| compound | symmetry | theory | incompressibility [GPa] |
|---|---|---|---|
| YNi₃AuB | P6/mmm | r²SCAN | 163 |